With PET-OMat-S (machine-learned potential), we obtain for Cu2HgGeSTe2Se (Cm) (on the lattice of Cu2HgSiSTe2Se) (remark: without LO-TO splitting) a highest phonon wavenumber at q = 0 (without LO–TO splitting) of 312 1/cm.